crystal  symmetry  case  method  remark  result
O₂* → 2 O* on Ir(211) with 1.6 nm⁻² of preadsorbed MeCp  -  1.82 nm² cell  r2SCAN+rVV10//rev-vdW-DF2  the same calculation in rev-vdW-DF2 missed its lab check on clean surfaces' barriers; no saddle was found on the path; the clean surface's value is doubtful; the clean surface's cell may differ in width  energy of the proposed path's top less that on the clean surface, both relative to the gas -0.13 eV
cassiterite (tin(IV) oxide)  -  Sn-site Cu (CuSn), net spin 3 μB at charge 0 and 2 μB at charge -1  r2SCAN  the spin is unsure; such values missed their lab check  effective phonon energy (charge 0, along the 0/-1 configuration coordinate) 27 meV; relaxation energy (charge -1, from the geometry of charge 0) 0.36 eV; Huang Rhys factor (charge -1, from the geometry of charge 0) 5.7; effective phonon energy (charge -1, along the 0/-1 configuration coordinate) 37 meV; emission width at 0 K (electron capture at charge 0) 0.38 eV
4H-carborundum  -  Si-site Nb (NbSi), 4H polytype, charge 0, spin 1/2, on the quasi-cubic site of Si, about C1 symmetry, nucleus: Si with 4 C at 1.85 to 1.89 Å, 3.16 Å from the atom with the most spin  DD-PBE0 on HSE06 geometries  not fully relaxed  net spin on the atom (in its Voronoi cell) 0.015 electrons
W(110)-(2×1)-O surface (0.5 ML, threefold hollow sites)  -  reaction InMe3 → InMe2* + Me* (dissociative adsorption), 1.13 nm² cell  r2SCAN+rVV10  -  In-C distance at the transition state (a bond that the reaction breaks) 2.23 Å; lower bound on the transition state's imaginary frequency 28 cm-1
aluminium arsenide  #216  in hydrostatic tension  r2SCAN  -  shortest Al-As distance (among the unstrained crystal's neighbours, at the highest stress) 2.85 Å; longest Al-As distance (among the unstrained crystal's neighbours, at the highest stress) 2.85 Å
the reaction Mo((CH3)3CN)2(CH3NCH2)(N(CH3)2)* → Mo((CH3)3CN)2(N(CH3)2)* + CH3NCH2* on Mo/Si-terminated tetragonal MoSi2(110)  -  -  harmonic transition-state theory on r2SCAN+rVV10//rev-vdW-DF2  the same calculation in rev-vdW-DF2 missed its lab check on barriers; the barrier may be too low, as DFT didn't follow the whole path  log10 of the forward rate constant in s⁻¹ (200 °C) 9.0; log10 of the forward rate constant in s⁻¹ (300 °C) 9.7; log10 of the forward rate constant in s⁻¹ (400 °C) 10.2; log10 of the backward rate constant in s⁻¹ (300 °C, per site at unit coverages) -4.8
clean AlN(000-1)-2×2 with Al adatoms  -  reaction C3H8(g) → CH(CH3)2* + H* (dissociative adsorption; CH(CH3)2 goes to the Al adatom and H to the N rest atom) at an adatom and the nearest rest atom (bare Al and bare N), 1.00 nm² cell  r2SCAN+rVV10  -  C-Al distance at the transition state (a bond that the reaction forms) 2.25 Å; H-N distance at the transition state (a bond that the reaction forms) 1.38 Å; C-H distance at the transition state (a bond that the reaction breaks) 1.48 Å; lower bound on the transition state's imaginary frequency 1435 cm-1
SnS-type Sn₂STe monolayer, SnS side up and SnTe side down  -  relaxed from a polar start  HSE06 on r2SCAN+rVV10 geometries  not checked against measurements  in-plane 2D polarization 332 pC/m; electrostatic potential step (vacuum above minus below) 0.079 V; effective charge of a metal atom over its polar displacement 4.5 e